Simulation summary

| Compound | Case | Method | Remark | Result |
|---|---|---|---|---|
| Ru(0001) + (2×2)-O_hcp at θ = 1/4 | aniline adsorbed, supercell area of 1.01 nm² | transition-state theory on optB88-vdW//r2SCAN+rVV10 | not checked against measurements | kB T² d ln k_des/dT for molecular desorption at 250 °C 1.52 eV; log10 of the molecular desorption rate constant in s⁻¹ at 150 °C -0.2; log10 of the molecular desorption rate constant in s⁻¹ at 250 °C 3.2; log10 of the molecular desorption rate constant in s⁻¹ at 350 °C 5.6; log10 of the molecular desorption rate constant in s⁻¹ at 450 °C 7.3 |
| methylated amorphous SiO2 (a model of SiOCH), with 2.8 Si-CH3 and 1.4 OH per nm² | GeCl4 adsorbed, 1.45 nm² cell | transition-state theory on ωB97M-V//r2SCAN+rVV10 | not checked against measurements; one patch of a glass that a learned potential made; the slab may have a lower form | kB T² d ln k_des/dT for molecular desorption at 250 °C 0.41 eV; log10 of the molecular desorption rate constant in s⁻¹ at 150 °C 11.0; log10 of the molecular desorption rate constant in s⁻¹ at 250 °C 11.9; log10 of the molecular desorption rate constant in s⁻¹ at 350 °C 12.5; log10 of the molecular desorption rate constant in s⁻¹ at 450 °C 12.9 |
| clean (110) surface of tungsten | WCl5 adsorbed on a full inhibitor layer of bis(dimethylamino)dimethylsilane (bound by SiMe2(NMe2)2 → SiC4H12N* + C2H6N*; 1.3 per nm²), supercell area of 1.48 nm² | transition-state theory on rev-vdW-DF2//r2SCAN+rVV10 | not checked against measurements; it binds more strongly between the inhibitors; the adsorbed precursor is ionized, so this holds only at about one per cell; with estimated vibrations | kB T² d ln k_des/dT for molecular desorption at 400 °C 1.05 eV; log10 of the molecular desorption rate constant in s⁻¹ at 250 °C 6.8; log10 of the molecular desorption rate constant in s⁻¹ at 400 °C 9.1; log10 of the molecular desorption rate constant in s⁻¹ at 550 °C 10.5 |
| amorphous Si3N4 surface with 4.3 NH2 nm⁻² and 4.3 NH nm⁻² | HfI4 adsorbed on a full inhibitor layer of acetylacetone (enol) (bound by Hacac + NH2* → C5H7O2* + NH3; 3.4 per nm²), supercell area of 1.16 nm² | transition-state theory on rev-vdW-DF2//r2SCAN+rVV10 | not checked against measurements; one patch of a glass that a learned potential made; the slab has a lower form; with estimated vibrations | kB T² d ln k_des/dT for molecular desorption at 250 °C 1.29 eV; log10 of the molecular desorption rate constant in s⁻¹ at 150 °C 4.4; log10 of the molecular desorption rate constant in s⁻¹ at 250 °C 7.3; log10 of the molecular desorption rate constant in s⁻¹ at 350 °C 9.3 |
| OH-terminated amorphous HfO2 (6.7 OH nm⁻²) | H2 adsorbed on a full inhibitor layer of (dimethylamino)trimethylsilane (bound by SiMe3(NMe2) + H* → SiC3H9* + C2H7N; 2.5 per nm²), supercell area of 1.19 nm² | transition-state theory on optB88-vdW//r2SCAN+rVV10 | r2SCAN+rVV10 missed its lab check on layers' densities and losses; one patch of a glass that a learned potential made | kB T² d ln k_des/dT for molecular desorption at 250 °C 0.07 eV; log10 of the molecular desorption rate constant in s⁻¹ at 150 °C 12.5; log10 of the molecular desorption rate constant in s⁻¹ at 250 °C 12.6; log10 of the molecular desorption rate constant in s⁻¹ at 350 °C 12.7; log10 of the molecular desorption rate constant in s⁻¹ at 450 °C 12.8 |
| OH-terminated amorphous Al2O3 (7.2 OH nm⁻²) | H2 adsorbed on a full inhibitor layer of iodoethane (bound by EtI + H* → C2H5* + HI; 4.5 per nm²), supercell area of 1.11 nm² | transition-state theory on optB88-vdW//r2SCAN+rVV10 | r2SCAN+rVV10 missed its lab check on layers' densities and losses; one patch of a glass that a learned potential made; the slab has a lower form | kB T² d ln k_des/dT for molecular desorption at 250 °C 0.07 eV; log10 of the molecular desorption rate constant in s⁻¹ at 150 °C 12.3; log10 of the molecular desorption rate constant in s⁻¹ at 250 °C 12.5; log10 of the molecular desorption rate constant in s⁻¹ at 350 °C 12.6; log10 of the molecular desorption rate constant in s⁻¹ at 450 °C 12.6 |
| bare TiN(100) | bis(ethylcyclopentadienyl)ruthenium adsorbed on a full inhibitor layer of trichloro(propyl)silane (bound by Si(nPr)Cl3 → SiC3H7Cl2* + Cl*; 1.7 per nm²), 1.78 nm² cell | transition-state theory on rev-vdW-DF2//r2SCAN+rVV10 | not checked against measurements; with estimated vibrations | kB T² d ln k_des/dT for molecular desorption at 250 °C 0.68 eV; log10 of the molecular desorption rate constant in s⁻¹ at 150 °C 10.1; log10 of the molecular desorption rate constant in s⁻¹ at 250 °C 11.7; log10 of the molecular desorption rate constant in s⁻¹ at 350 °C 12.7 |